* MgZnO2 in P63mc, at a pressure of 6 GPa: DSH calculated band gap E_g 5.02 eV; vs observed: Mg0.5Zn0.5O (alloy): band gap = 4.5 eV (film)